Computed values

Boltzmann equation in PET-MAD, on a structure that the potential relaxed and DFT didn't predicts that Pb6GeO8 (P31c) (temperature: 300) has an average phonon linewidth-to-frequency ratio at 300 K from the Boltzmann transport equation with a machine-learned interatomic potential of 23.49 %.
r²SCAN predicts that DyTaB4 (P6/mmm) (remark: 4f moments left out) has a total magnetic moment per atom of 0.00 Bohr magnetons per atom.
Boltzmann equation in PET-OMat, on a structure that the potential relaxed and DFT didn't predicts that Ba2MnWO6 (Fm-3m) (temperature: 300, grain: 50) has a mean LTC at 300 K (phonon Boltzmann equation, machine-learned force field) of 4.31 W/(m K), a phonon thermal conductivity in the direction of highest conductivity at 300 K from Boltzmann transport calculations with an ML potential of 4.31 W/(m K), a Boltzmann-transport lattice thermal conductivity κl along the poorest-conducting direction at 300 K from a machine-learned force field of 4.31 W/(m K), a lattice thermal conductivity anisotropy ratio κ_max/κ_min at 300 K (BTE, machine-learned potential) of 1.00, a directionally averaged lattice thermal conductivity κL of the isotopically pure crystal at 300 K from the phonon BTE with an ML potential of 4.33 W/(m K) and an average phonon linewidth-to-frequency ratio at 300 K from the Boltzmann transport equation with a machine-learned interatomic potential of 2.18 %.
r²SCAN predicts that ScIn6Sn (P4/mmm) has a total magnetic moment per atom of 0.00 Bohr magnetons per atom.
r²SCAN gives Li2CaO (P4/nmm) a total magnetic moment per atom of 0.00 Bohr magnetons per atom.
HSE06 predicts that CaFe2O4-type BaGd2O4 (remark: without scattering by spins) has an a-axis lattice thermal conductivity at 300 K (BTE, HSE06) of 2.96 W/(m K), a HSE06 phonon thermal conductivity in the b direction at 300 K from Boltzmann transport theory of 6.48 W/(m K), a lattice part of the thermal conductivity parallel to c at 300 K (Boltzmann transport theory, HSE06 hybrid DFT) of 2.56 W/(m K), an average lattice thermal conductivity without isotope scattering at 300 K from the Boltzmann transport equation using HSE06 of 4.03 W/(m K) and a lattice thermal conductivity (LTC) along the highest-LTC direction, HSE06-BTE, 300 K of 6.48 W/(m K).
r2SCAN+rVV10 gives Pb4MgSe5 (I4) a formation energy from the elements of -0.80 eV atom⁻¹.
r²SCAN predicts that a (2 1 1)-oriented AgZn3 surface (Pm-3m) has a workfunction of 4.36 eV.